[PBE0] ScAlN2 in P3m1: calculated direct band gap = 5.099 eV
[HSE06] MgSr2TeO6 in Fm-3m, using the MgBa2TeO6 cell parameters: calculated direct band gap = 3.800 eV